At the HSE06 on r2SCAN geometries level, the recoil ejection of Hf from the surface of reconstruction of clean monoclinic HfO₂(001) in which 2 Cl were then put in place of O at 2.8 per nm² (kick along the outward normal to Hf, 4 Hf-O and 2 Hf-Cl bonds to the surface, 3.39 Å below the highest atom, 1.06 nm² cell at 0 K) (remark: not checked against measurements) shows a frozen-atom removal energy (to take neutral Hf far away with every atom frozen) of 23.94 eV.